| Formula | Space group | Case | Theory | Remark | Result |
|---|---|---|---|---|---|
| cation–anion co-doped tetragonal Hf₀.₅Zr₀.₅O₂ (P42/nmc) with V on 12.5% of cation sites and N on 6.25% of anion sites | - | stress-free, Hf₁₄Zr₁₄V₄O₆₀N₄ SQS supercell, one configuration | r2SCAN+rVV10 | not checked against measurements; the tetragonal cell is distorted, and is tetragonal only on average | shortest edge of the pseudocubic cell 5.044 Å; middle edge of the pseudocubic cell 5.046 Å; longest edge of the pseudocubic cell 5.231 Å |
| organosilicate glass (SiCOH) with CH2 as a quarter of its bridges (modelled as Si32C16O48H32) | - | reaction Si-C + HF → Si-F + H-C of one molecule with one Si-C bond, at one 1.87 Å bond picked for a low product, with the attacked Si bonded to 2 O and 2 C, and the leaving C to 2 H and 2 Si at angles of 107°, 111° and 116° to the bond | rev-vdW-DF2 on r2SCAN+rVV10 geometries | not checked against measurements; the glass is a bond-switching model | energy of the molecule beside the bond before it reacts (relative to the free gas and the empty glass) -0.47 eV |
| antiperovskite Y₃TlC | Pm3̄m, cubic | crystal structure from r2SCAN | PBEsol | its Fermi surface is small, so slight doping could change this greatly | mean Fermi velocity 1.94 ×10⁵ m/s |
| one Zn dopant at a first-layer Cu lattice site of the Cu(111) slab | - | - | r2SCAN+rVV10 on rescaled rev-vdW-DF2 geometries | the same calculation in rev-vdW-DF2 missed its lab check on pure metals | substitution energy (Zn taken from solid Zn, Cu returned to solid Cu) -0.50 eV; segregation energy (from the like site 4.1 Å deep, negative if this site is favored) -0.26 eV |
| D022 Al₃Ta | - | J ∥ [010] on (101), single crystal, diffuse surfaces with p = 0, Strukturbericht D0_22 | r2SCAN + a Boltzmann size-effect model | not checked against measurements; its bulk resistivity comes from a calculation that missed its lab check | square-wire resistivity at 295 K (5 nm wide) 143 μΩ cm; square-wire resistivity at 295 K (10 nm wide) 85.5 μΩ cm; square-wire resistivity at 295 K (20 nm wide) 55.3 μΩ cm |
| a-InGaZnO (In:Ga:Zn = 1:3:2) | - | O atom (of a hydroxyl; neighbours Ga at 1.96 Å (which has 5 O), Zn at 2.21 Å (5 O); H at 0.966 Å; 0.97 Å from the defect) at interstitial H (charge -1; as a hydroxyl; nearest metals Ga at 2.4 Å, Zn at 2.6 Å, In at 2.9 Å, Zn at 3.0 Å and Zn at 3.0 Å) | LAK on r2SCAN geometries | such values missed their lab check; a learned potential made the glass; metals trap two of the electrons, and in HSE06 such forms are almost never as stable as charge +1; includes a lasting rearrangement of the glass; the sign means little, as η is near 1 | quadrupole coupling C_Q of ¹⁷O -7.42 MHz; field-gradient asymmetry η 0.88 |
| alpha-MoSi2 | I4/mmm | - | HSE06 | not checked against measurements | Fermi surface area summed over both spins 4.20 Å⁻²; mean Fermi velocity 6.84 ×10⁵ m/s; density of states at the Fermi level 0.0520 states/(eV atom) |
| amorphous In-Zn oxide (In:Zn = 1:2) | - | O atom (bonded to 4 Zn; 3.04 Å from the defect) at interstitial H (charge -1; as a hydroxyl; nearest metals Zn at 2.3 Å, Zn at 2.4 Å, Zn at 2.5 Å, In at 2.8 Å and Zn at 3.0 Å) | HSE06 on r2SCAN geometries | such values missed their lab check; a learned potential made the glass; metals trap two of the electrons, and in HSE06 such forms are almost never as stable as charge +1 | quadrupole coupling C_Q of ¹⁷O 2.40 MHz |
| wz-Zn₀.₆₇Mg₀.₃₃O with Al and compensating vacancies on 4.17% and 2.08% of the cation lattice sites, respectively | - | stress-free, Zn₂₉Mg₁₆Al₂O₄₈ SQS supercell, one configuration | r2SCAN+rVV10 | - | volume per cation site 23.27 Å³; c/a ratio 1.591; mean internal parameter u 0.3852 |
| WCl5 adsorbed on bare Ru(0001) | - | coverage 0.99 per nm², reacted: split into WCl3 (on Ru) and 2 × Cl (on Ru), 2 W-Cl bonds opened | r2SCAN+rVV10 | this method missed its lab check; other products may be lower | reactive adsorption energy from the gas (negative if exothermic) -6.01 eV |
| an isolated pair of neutral He and Pt atoms | - | lowest electronic state found, relative to the separate atoms | scalar-relativistic Hartree-Fock | not checked against measurements | interaction energy (0.35 Å apart) 703.4 eV; interaction energy (0.4 Å apart) 495.6 eV; interaction energy (0.45 Å apart) 355.2 eV; interaction energy (0.5 Å apart) 258.4 eV |
| amorphous SiO₂ surface with an OH density of 4.1 nm⁻² | - | reaction O-H* + HfCl4 → O-HfCl3* + HCl at a full inhibitor layer of (dimethylamino)trimethylsilane (bound by SiMe3(NMe2) + H* → SiC3H9* + C2H7N; 2.8 per nm²), 1.45 nm² surface unit cell | ωB97M-V//r2SCAN+rVV10 | not checked against measurements; one patch of a glass that a learned potential made; the slab has a lower form | transition-state energy (relative to the separated reactants) 0.53 eV; activation barrier (from the adsorbed state) 1.15 eV; shift of the transition-state energy by the inhibitor (inhibited less uninhibited surface, each at its best site) 1.25 eV; reaction energy (from the separated reactants to the adsorbed products) -0.13 eV; reaction energy (from the separated reactants to the separated products) 0.13 eV |
| alpha-Al₂O₃ | R3̄c, rhombohedral | pair made of a N atom occupying an O lattice site and a N atom occupying an O lattice site, charge -1, spin 1/2, about C1 symmetry, nucleus: Al with 5 O at 1.86 to 2.01 Å and 1 N at 1.87 Å, 1.87 Å from the atom with the most spin | HSE06 | - | quadrupole coupling eQVzz/h of ²⁷Al -7.65 MHz; field-gradient asymmetry η 0.46; net spin on the atom (in its Voronoi cell) 0.001 electrons; net s spin on the atom (in its PAW sphere) -0.002 electrons; net p spin on the atom (in its PAW sphere) -0.002 electrons; net d spin on the atom (in its PAW sphere) 0.002 electrons |
| an extra Mo atom in hydrogenated amorphous carbon (a-C:H) with 36% H | - | charge +1, Fermi level at mid-gap, mean over cells' lowest sites | PBEsol on r2SCAN geometries | not checked against measurements; the glass is a bond-switching model | solution energy (against bulk Mo) 3.11 eV; solution energy (against a free Mo atom) -4.01 eV |
| Ni-site Mn in the Σ5 (310)/[001] symmetric tilt GB of NiAl with the CsCl structure | - | 3.86 solutes per nm² of boundary | r2SCAN + Landauer transport | this method missed its lab check on pure metals' clean boundaries; what a magnetic solute adds depends strongly on the functional; may not be converged | specific resistance added to the clean boundary's 0.262 fΩ m²; specific resistance 0.836 fΩ m²; mean electron reflection probability 45.6 %; Landauer conductance per area 0.5448 ×10¹⁵ S/m² |
| a-InGaZnO (In:Ga:Zn = 2:1:3) | - | O atom (neighbours Zn at 1.96 Å (which has 4 O), In at 2.06 Å (5 O), In at 2.20 Å (6 O), In at 2.23 Å (4 O); 2.74 Å from the defect) at an O vacancy (charge +1; the missing O was bonded to 2 In and 2 Zn; nearest metals Zn at 2.0 Å, In at 2.0 Å, In at 2.4 Å, Zn at 2.8 Å and In at 3.4 Å) | r2SCAN | not checked against measurements; a learned potential made the glass; it may ionize in a larger cell; this form is never the stable one in HSE06 | isotropic ¹⁷O hyperfine coupling -52.1 MHz; principal ¹⁷O hyperfine value (smallest in size) -42.1 MHz; principal ¹⁷O hyperfine value (middle in size) -42.4 MHz; principal ¹⁷O hyperfine value (largest in size) -71.9 MHz |